a-InGaZnO<sub>4</sub>, Ga atom (bonded to 4 O at 1.84 to 1.85 Å), defect-free, melt-quenched sample 2
functional: r2SCAN with semicore states
remark: such values missed their lab check; a learned potential made the glass
nuclear quadrupole coupling constant C_Q of ⁷¹Ga: 12.7 MHz